compound  case  method  remark  result
gaseous (CH3)3CNCNC(CH3)3  -  ωB97M-V//ωB97X-D3(BJ)  not checked against measurements; the ion is at best metastable  adiabatic electron affinity EA_ad (anion fragments into a weakly bound complex) -0.29 eV
gaseous GeH3(OH)  name: hydroxygermane  B2GP-PLYP-D3(BJ)//ωB97X-D3(BJ)  not checked against measurements; the ion is at best metastable  EA (adiabatic) -0.78 eV; vertical photodetachment energy of the anion 0.65 eV
gaseous BCl2(OMe)  name: dichloro(methoxy)borane  PBE0-D3(BJ)//ωB97X-D3(BJ)  not checked against measurements; the ion is at best metastable  EA (adiabatic) -0.21 eV; vertical photodetachment energy of the anion 1.66 eV
gaseous AuF2  name: gold difluoride  r²SCAN-D4//ωB97X-D3(BJ)  not checked against measurements; includes a large, rough spin-orbit shift  EA (adiabatic) 3.85 eV